Calculated properties

1. SiH3Cl* dissociation into SiH3* and Cl* on Si-terminated CoSi2(111) with 5.4 preadsorbed Co atoms per nm², supercell area of 1.12 nm²: optB88-vdW//rev-vdW-DF2 (remark: the same calculation in rev-vdW-DF2 missed its lab check on clean surfaces' barriers; the barrier may be too low, as DFT didn't follow the whole path; it binds differently on the clean surface) ΔΔE_TS (covered − clean, each vs. gas phase) -2.12 eV
2. rearranged form of amorphous SiO2 with F, one impact of a neutral 15 eV Ar atom, incident along the normal, on a line that passes 0.56 Å from F 1.4 Å below the top and 0.92 Å from Si 2.3 Å below the top, slab at 0 K: r2SCAN+rVV10 on r2SCAN geometries (remark: not checked against measurements; one trajectory, not a mean; a learned potential made the glass) net energy change of the relaxed slab plus any departed species at rest, relative to the pristine slab and the free projectile 0.97 eV
3. O interstitial in amorphous InGaZnO4 (cooling rate 270 K/ps), at a site where it rests at charge 0 as a peroxide ion, with O bonded to Ga at 1.84 Å, Zn at 2.01 Å, and O bonded to In at 2.13 Å: HSE06 (relaxed in HSE06) (remark: a learned potential made the glass; not checked against measurements, and a related check on crystals missed; the RPA puts such levels lower in energy; one site in one model) transition level (2-/0) below Ec 1.15 eV
4. single tin adatom on the silicon (100)-(2×1) surface with one hydrogen atom bonded to every dimer atom: HSE06//r2SCAN+rVV10 (remark: the same calculation in r2SCAN+rVV10 missed its lab check on barriers; assumes that the spin changes freely along the path) Ed (hopping, easiest direction) 1.592 eV
5. non-crystalline In–Ga–Zn oxide with [In]:[Ga]:[Zn] = 1:1:4, hydroxyl's H at interstitial H (charge +1): LAK on r2SCAN geometries (remark: such values missed their lab check, which had only other elements; a learned potential made the glass; most sites include a lasting rearrangement of the glass) average absolute value of C_Q(²H) across 23 sites 0.224 MHz, magnitude of the ²H NQCC C_Q, lowest of 23 sites 0.161 MHz, ²H C_Q magnitude (max. of 23 sites) 0.297 MHz, SD (1σ) of abs(C_Q) for ²H over 23 sites 0.037 MHz, mean abs(C_Q) for ²H over the 4 sites whose O is coordinated to 1 Ga + 2 Zn 0.205 MHz, mean abs(C_Q) for ²H over the 6 sites whose O is coordinated to 1 In + 2 Zn 0.215 MHz
6. wurtzite ZnO co-doped with Na (25% of cation sites) and In (25% of cation sites), 0 GPa, Zn24Na12In12O48 quasirandom supercell, single configuration: HSE06 (remark: not checked against measurements) lattice parameter a 3.434 angstrom, cell length c 5.297 angstrom
7. non-crystalline In–Ga–Zn oxide with [In]:[Ga]:[Zn] = 2:1:3, Zn atom (bonded to 3 O; to 4 O without the defect; 2.70 Å from the defect) at interstitial H (charge -1; as a hydroxyl; nearest metals Zn at 2.5 Å, Ga at 2.7 Å, Zn at 2.7 Å, In at 2.9 Å and In at 2.9 Å): HSE06 on r2SCAN geometries (remark: such values missed their lab check; a learned potential made the glass; it may ionize in a larger cell; metals trap two of the electrons, and in HSE06 such forms are almost never as stable as charge +1; includes a lasting rearrangement of the glass) C_Q(⁶⁷Zn) -23.0 MHz
8. zinc blende gallium(III) arsenide (F-43m, #216), substitutional O impurity at the As site, charge +1, C3v symmetry, local vibrational mode: the highest of 2, 2-fold degenerate: PBEsol at r2SCAN's lattice vibrational wavenumber in the harmonic approximation using a cell with 64 sites and a single k point 382 cm-1
9. gaseous PMe2(iPr), name: isopropyldimethylphosphine: G0W0@ωB97X-D3(BJ)//ωB97X-D3(BJ) EB of occupied level 7 (numbered from the HOMO, degenerate levels grouped) 14.1 eV, EB of occupied level 8 (numbered from the HOMO, degenerate levels grouped) 14.7 eV, EB of occupied level 9 (numbered from the HOMO, degenerate levels grouped) 15.4 eV, EB of occupied level 10 (numbered from the HOMO, degenerate levels grouped) 15.6 eV, EB of occupied level 11 (numbered from the HOMO, degenerate levels grouped) 17.4 eV, EB of occupied level 12 (numbered from the HOMO, degenerate levels grouped) 19.7 eV
10. wurtzite-type Zn0.67Mg0.33O containing Ga at 8.33% of cation sites and charge-balancing cation vacancies at 4.17% of cation sites, 0 GPa, Zn26Mg16Ga4O48 quasirandom supercell, single configuration: r2SCAN+rVV10 (remark: not checked against measurements) kt^2 22.5 %
11. Al[CH3C(NCH3)2](CH3)2 on Co(0001), Me-amd: N,N'-dimethylacetamidinate: detailed balance with unit sticking on r2SCAN+rVV10//rev-vdW-DF2 (remark: the same calculation in rev-vdW-DF2 missed its lab check on binding energies) log10 k_des (s⁻¹) at 200 °C 1.0
12. the gas-phase dissociative ionization e⁻ + Co(vtms)(CO)2(NO) → Co(vtms)(CO)(NO) + CO⁺ + 2 e⁻, vtms: vinyltrimethylsilane: PBE0-D3(BJ)//ωB97X-D3(BJ) (remark: not checked against measurements) thermochemical threshold Eth(0 K) 14.99 eV
13. 3C-silicon carbide, substitutional Pt impurity at the Si site, 3C polytype, charge -1, spin 3/2, about Td symmetry, nucleus: C with 4 Si at 1.88 to 1.89 Å, 5.66 Å from the atom with the most spin, mean of 4 alike: r2SCAN on HSE06 geometries (remark: in a test radical the isotropic part was over 25% off the all-electron value) isotropic ¹³C hyperfine coupling constant 1.64 MHz, dipolar ¹³C hyperfine coupling constant T (A∥ = a_iso + 2T) 0.06 MHz
14. reaction AlH3(N(CH3)3)* → AlH2(N(CH3)3)* + H* on Al-terminated Al3Ti(110) precovered with 3.6 CH3CH(CH3)O per nm², supercell area of 1.4 nm²: optB88-vdW//rev-vdW-DF2 (remark: the same calculation in rev-vdW-DF2 missed its lab check on clean surfaces' barriers; the layer rearranges into a higher form than its reference, and a lower one may exist) activation energy (Ea) relative to the adsorbed reactant state 0.04 eV, apparent activation barrier, referenced to the gas-phase reactant -0.75 eV, ΔΔE_TS (covered − clean, each vs. gas phase) 0.52 eV
15. product complex of the gas-phase protolysis Co(CH2CHCH2)(CO)3 + CH3CH(CH3)OH → Co(CH3CH(CH3)O)(CO)3 + CH3CHCH2, S = 0: ωB97X-V H–C distance (bond formed in the reaction) 1.10 angstrom, Mayer bond order (MBO) of the H–C bond created during the reaction 0.95
16. hydroxyl-covered α-Al2O3(0001) surface bearing 15.3 bridging OH groups nm⁻², reaction O-H* + Co(iPr-amd)2 → O-Co(iPr-amd)* + HiPr-amd (first ligand exchange; iPr-amd = N,N'-diisopropylacetamidinato), 1.37 nm² supercell: r2SCAN+rVV10 (remark: this method missed its lab check on barriers; crowded by its periodic images) activation energy from the adsorbed state 0.44 eV, relative energy of the transition state (zero = separated reactants) -0.81 eV, barrier for the back reaction of the adsorbed products 0.34 eV
17. aqueous conversion of [Bi(NH2OH)2(H2O)6]³⁺ (distorted dodecahedral, singlet, ligand bound by 2 O on N, protonated at amine N ×2) to [Bi(NH2OH)2(H2O)4]³⁺ (octahedral, singlet, ligand bound by 2 O on N, protonated at amine N ×2), balanced by liquid water; ligand, in any protonation state: hydroxylamine: PBE0-D3(BJ)/SMD//B3LYP-D4 with no outer waters (remark: not checked against measurements) standard ΔG at 25 °C -5.9 kJ/mol
18. CoCl adsorbed on Co/Si-terminated CoSi(100) precovered with 8.5 Cl per nm², 1.17 nm² cell: rev-vdW-DF2 (remark: this method missed its lab check on clean surfaces; the surface itself rearranges; the layer rearranges into a higher form than its reference, and a lower one may exist; an adsorbed state may be short-lived) ΔEf (vs. Co(s), HCl(g), H2(g)) 0.86 eV, weakening of adsorption relative to the clean surface (positive if weaker) 1.69 eV
19. gaseous CrCp(CO)(NO), name: carbonyl(cyclopentadienyl)(nitrosyl)chromium: binary-encounter-Bethe (BEB) theory on G0W0 levels//ωB97X-D3(BJ) (remark: not checked against measurements; spin-contaminated) total electron-impact ionization cross section at 8 eV 0.0620 Å², total electron-impact ionization cross section at 10 eV 0.738 Å², total electron-impact ionization cross section at 12 eV 1.82 Å², total electron-impact ionization cross section at 15 eV 3.64 Å², total electron-impact ionization cross section at 20 eV 7.81 Å², total electron-impact ionization cross section at 30 eV 14.5 Å²
20. luzonite-type Ga0.75Al0.25As, substitutional P impurity at the Al site, ordered alloy: DD-RSH-CAM (remark: a charge may not be stable) lowest stable defect charge state -1 e
21. a-InGaO (In:Ga = 1:1), O atom (bonded to 1 In and 2 Ga; 3.35 Å from the defect) at an O vacancy (charge 0; the missing O was bonded to 2 In and 1 Ga; nearest metals Ga at 1.6 Å, In at 2.0 Å, In at 2.3 Å, In at 3.6 Å and In at 3.7 Å): LAK on r2SCAN geometries (remark: such values missed their lab check; a learned potential made the glass) ¹⁷O QCC (C_Q) 4.78 MHz
22. RuO4 on Al/Ru-terminated RuAl(110): optB88-vdW//rev-vdW-DF2 (remark: the same calculation in rev-vdW-DF2 missed its lab check) adsorption energy E_ads (negative = bound) -6.66 eV, ΔEf (vs. Ru(s), H2O(g), H2(g)) -0.57 eV
23. a-InZnO (In:Zn = 1:5), In atom (bonded to 4 O; 3.93 Å from the defect) at an O vacancy (charge +2; the missing O was bonded to 2 In and 2 Zn; nearest metals In at 2.4 Å, In at 2.5 Å, Zn at 2.6 Å, Zn at 2.6 Å and Zn at 3.4 Å): r2SCAN (remark: such values missed their lab check, which had only other elements; a learned potential made the glass) ¹¹⁵In quadrupolar coupling constant C_Q -226 MHz, EFG asymmetry parameter η 0.34
24. bare Rh(111) surface, band of the twist of NH2 bonded to N and Rh (mixed with the rock of NH2 bonded to N and Rh; one mode per cell) at the reacting site after the step N2H4 → NHNH2* + H* (N2H4 dissociates at a bond to H), 1.0 nm² surface cell: r2SCAN+rVV10 (remark: not checked against measurements; the product may have lower forms) out-of-plane IR intensity per cell 0.0 km/mol